Calculated properties

| compound | space group | case | theory | result |
|---|---|---|---|---|
| SrCaIrAuIn4 | P1 | +2% biaxial strain in the (001) plane, other dimensions held | r2SCAN meta-GGA | mean distance to the nearest neighbour 2.866 Å; shortest distance from Sr to its first shell of neighbours 3.104 Å; longest distance from Sr to its first shell of neighbours 3.710 Å |
| Ga<sub>4</sub>P<sub>3</sub>As | I-42m | on the lattice of Ga4P3Sb | HSE06 hybrid DFT | mean distance to the nearest neighbour 2.421 Å; mean distance from the As site to its 4 nearest neighbours 2.484 Å |
| ZrTiVN<sub>3</sub> | P3m1 | -4.5% biaxial strain in the (11-20) plane, other dimensions held | r2SCAN meta-GGA | mean distance to the nearest neighbour 2.037 Å; shortest distance from Zr to its first shell of neighbours 2.147 Å; longest distance from Zr to its first shell of neighbours 2.204 Å |
| Cu<sub>2</sub>CdGeTe<sub>4</sub> | I-42m | +2.4% biaxial strain in the (001) plane, other dimensions held | r2SCAN meta-GGA | mean distance to the nearest neighbour 2.658 Å; shortest distance from Cu to its first shell of neighbours 2.616 Å; longest distance from Cu to its first shell of neighbours 2.616 Å |
| Cr<sub>8</sub>InGa | P4/m | +3% shear strain between [110] and [001] | DFT (PBEsol) | mean distance to the nearest neighbour 2.417 Å; shortest distance from In to its first shell of neighbours 2.648 Å; longest distance from In to its first shell of neighbours 2.931 Å |
| Ce<sub>2</sub>FeGe<sub>4</sub> | Amm2 | +2% uniaxial strain along [100], other dimensions held | DFT (PBEsol) | mean distance to the nearest neighbour 2.580 Å; shortest distance from Fe to its first shell of neighbours 2.307 Å; longest distance from Fe to its first shell of neighbours 2.348 Å |
| LuNi<sub>2</sub>Si<sub>3</sub> | I4/mmm | on the lattice of ScNi2Si3 | r2SCAN meta-GGA | mean distance to the nearest neighbour 2.349 Å; mean distance from the Lu site to its 16 nearest neighbours 2.965 Å |
| Hf<sub>4</sub>C<sub>3</sub>O | R-3m | on the lattice of Ti4C3O | r2SCAN meta-GGA | mean distance to the nearest neighbour 2.135 Å; mean distance from the Hf site to its 6 nearest neighbours 2.163 Å |